{"compound": "VNi6Al", "space_group": "P4/mmm, No. 123", "method": "r²SCAN+rVV10", "formation energy [eV per atom]": -0.35}
{"compound": "NdMn12", "space_group": "I-4m2, No. 119", "method": "r²SCAN", "formation energy [eV per atom]": -0.01}
{"compound": "CaLa8Ir4", "space_group": "I4/m, No. 87", "method": "r²SCAN", "formation energy [eV per atom]": -0.53}
{"compound": "Nb2CrB2", "space_group": "P4/mbm", "method": "r²SCAN", "formation energy [eV per atom]": -0.66}
{"compound": "Tl2SeS", "space_group": "Fmmm", "method": "r²SCAN+rVV10", "formation energy [eV per atom]": -0.35}
{"compound": "HfSnO4", "space_group": "P2/c, No. 13", "method": "r²SCAN", "formation energy [eV per atom]": -2.81}
{"compound": "Mg3Zn12SnTe16", "space_group": "I-4m2, No. 119", "method": "HSEsol", "formation energy [eV per atom]": -0.59}
{"compound": "Ti2Ge", "space_group": "I4/mcm, No. 140", "method": "r²SCAN+rVV10", "formation energy [eV per atom]": -0.63}
{"compound": "Cu2HfSn", "space_group": "Fm-3m", "method": "r²SCAN", "formation energy [eV per atom]": -0.08}
{"compound": "LiSc4Pt3", "space_group": "I4/mmm, No. 139", "method": "r²SCAN", "formation energy [eV per atom]": -1.08}
{"compound": "Na4AgCl5", "space_group": "Immm, No. 71", "method": "r²SCAN+rVV10", "formation energy [eV per atom]": -1.85}
{"compound": "CuCdAlTe3", "space_group": "Cc", "method": "r²SCAN", "formation energy [eV per atom]": -0.46}
{"compound": "Ta4Mo3Ir", "space_group": "Pmmm, No. 47", "method": "r²SCAN", "formation energy [eV per atom]": -0.36}
{"compound": "ordered Mg0.2Cd0.8Te", "space_group": "I-4, No. 82", "method": "r²SCAN+rVV10", "formation energy [eV per atom]": -0.62}
{"compound": "ZrCoGe", "space_group": "Pnma, No. 62", "method": "r²SCAN", "formation energy [eV per atom]": -0.68}
{"compound": "PbZrO3", "space_group": "Amm2", "method": "r²SCAN", "formation energy [eV per atom]": -2.71}
{"compound": "LiCu4Au3", "space_group": "P4/mmm, No. 123", "method": "r²SCAN", "formation energy [eV per atom]": -0.11}
{"compound": "Ag24Sb7NS32", "space_group": "Cm", "method": "r²SCAN", "formation energy [eV per atom]": -0.11}
{"compound": "Ca3Bi2Te6", "space_group": "R-3m, No. 166", "method": "r²SCAN", "formation energy [eV per atom]": -1.16}
{"compound": "Cs2Ga3(As3O10)(AsO4)2", "space_group": "C2/c, No. 15", "method": "r²SCAN+rVV10", "formation energy [eV per atom]": -1.72}
{"compound": "MnGe(BO3)2", "space_group": "R-3, No. 148", "method": "r²SCAN+U", "formation energy [eV per atom]": -2.35}
{"compound": "Cs7CaHg4Ge4Te16", "space_group": "P1, No. 1", "method": "HSEsol", "formation energy [eV per atom]": -0.63}
{"compound": "Ca3Cu4", "space_group": "Cmcm, No. 63", "method": "r²SCAN", "formation energy [eV per atom]": -0.10}
{"compound": "hcp Lu", "system": "no spin", "method": "r²SCAN", "formation energy [eV per atom]": 0.03}